Calculated properties

r2SCAN+rVV10 run on a-SiO2 (1.4 free OH nm⁻²), etch step (*O)Si(OH)3 + H2O(g) → *OH + Si(OH)4(g) (H2O breaking the last Si-O back bond; once the site has reacted with 2 H2O), initial d(Si-O) = 1.61, 1.63, 1.63, 1.63 Å at the reacting Si, 1.63 Å bond broken, cell area 1.45 nm² (remark: one patch of a glass that a learned potential made; one site of one small amorphous model; the reference surface relaxed to a lower form; the surface is metastable, as it has a lower form; charges from the smooth valence density) finished: Bader charge of the reacting Si atom at the transition state = 3.23 e, Bader charge of the reacting H atom at the transition state = 0.68 e